SevenNet-l3i5 (machine-learned potential) gives YZr4TiGe4 (P4/m) a lowest zone-centre optic mode frequency (negative when imaginary) of 89.16 1/cm.
optPBE-vdW predicts that YAgCuCd (F-43m) has a lowest zone-centre optic mode frequency (negative when imaginary) of 87.01 1/cm.
PBEsol predicts that Au8Zn3 (C2/m) has a lowest zone-centre optic mode frequency (negative when imaginary) of 37.92 1/cm.
PET-OMat-S (machine-learned potential) gives H4NiRb2 (I4/mmm) a lowest zone-centre optic mode frequency (negative when imaginary) of 66.27 1/cm.
PET-OMat-S (machine-learned potential) gives Lu3Cu3SeS5 (P31m) a lowest zone-centre optic mode frequency (negative when imaginary) of 60.69 1/cm.
MACE-MPA-0 (machine-learned potential) gives PtRuW2 (Pmmm) a lowest zone-centre optic mode frequency (negative when imaginary) of 86.60 1/cm.
rigid-ion Morse (force field) gives CaO6Sc2Si (Cc) a lowest zone-centre optic mode frequency (negative when imaginary) of 102.4 1/cm.
SevenNet-l3i5 (machine-learned potential) gives NbNi6Ti5 (Immm) a lowest zone-centre optic mode frequency (negative when imaginary) of -70.67 1/cm.
vdW-DF2 predicts that gray Se (uniaxially strained by +4.5% along [11-20], zero transverse strain) has a lowest zone-centre optic mode frequency (negative when imaginary) of 85.62 1/cm.
MACE-MPA-0 (machine-learned potential) gives Fe3Co4 (I4/mmm) a lowest zone-centre optic mode frequency (negative when imaginary) of 123.5 1/cm.
MACE-MPA-0 (machine-learned potential) gives Cu4In3 (I4/mmm) a lowest zone-centre optic mode frequency (negative when imaginary) of 27.92 1/cm.
PET-OMAD-S (machine-learned potential) predicts that Al5Sb4As (R-3m) has a lowest zone-centre optic mode frequency (negative when imaginary) of 50.07 1/cm.